Task: estimate the r2SCAN+rVV10 result for In2GaBi2 [Ibam, No. 72].
Answer: L* 93, CIELAB a* 0.00, CIELAB b* (+ yellow, − blue) 0.00 and chroma C* 0.00